[r2SCAN] monoclinic Al₃Cu₂CoCa₃Sr₃ (Cm), at 0.5 GPa: lowest optical phonon at the zone centre (negative if imaginary) = 72.00 cm⁻¹
[LDA] tetragonal TaZrCrRu intermetallic (P4mm), on the lattice of TaNbCrRu: magnetic moment = 0.1 μB per atom
[r2SCAN] orthorhombic CrAu₅ intermetallic (Cmmm), -2.25% biaxial strain in the (001) plane: volume = 17 Å³ per atom
[MACE-MPA-0 (machine-learned potential)] orthorhombic barium gallium oxide Ba₂Ga₂O₅ (Imma): formation energy = -2.3 eV per atom